DFT (LDA) run on KRbSn2O3 (R-3m, No. 166), -0.8% biaxial strain in the (0001) plane finished: ε⊥ (normal to the (0001) plane) = 0.208 %
DFT-PBE run on ordered MnSe0.5Te0.5 (P-6m2, No. 187), +2.4% biaxial strain in the (0001) plane finished: ε⊥ (normal to the (0001) plane) = -1.888 %
DFT-PBEsol run on Co2AgCu (R3m, No. 160), +2% biaxial strain in the (0001) plane finished: ε⊥ (normal to the (0001) plane) = -1.415 %
DFT-PBE run on Ba2SrZr2SnO9 (P3m1, No. 156), -1% biaxial strain in the (0001) plane finished: ε⊥ (normal to the (0001) plane) = 0.736 %
DFT-PBEsol run on CsKHfF6 (P3m1, No. 156), -1.2% biaxial strain in the (0001) plane finished: ε⊥ (normal to the (0001) plane) = 1.092 %
DFT (r2SCAN) run on Y2Sc5N7 (R-3m), -1.5% biaxial strain in the (0001) plane finished: ε⊥ (normal to the (0001) plane) = 0.660 %
DFT-PBE run on ordered In0.25Al0.75As (R3m, No. 160), +1.6% biaxial strain in the (0001) plane finished: ε⊥ (normal to the (0001) plane) = -0.783 %
PBE+D3(BJ) run on NbWS2Se2 (P3m1, No. 156), +2% biaxial strain in the (0001) plane finished: ε⊥ (normal to the (0001) plane) = -0.578 %
rVV10 run on Sc2Ge2Te5 (P-3m1), -2% biaxial strain in the (0001) plane finished: ε⊥ (normal to the (0001) plane) = 1.488 %
DFT-PBE run on wurtzite BP, -2% biaxial strain in the (0001) plane finished: ε⊥ (normal to the (0001) plane) = 0.232 %
DFT (r2SCAN) run on ZrTa3Nb4N8 (P3m1, No. 156), +1% biaxial strain in the (0001) plane finished: ε⊥ (normal to the (0001) plane) = -0.492 %
DFT-PBE run on BeZnSeTe (P3m1, No. 156), -1.5% biaxial strain in the (0001) plane finished: ε⊥ (normal to the (0001) plane) = 0.629 %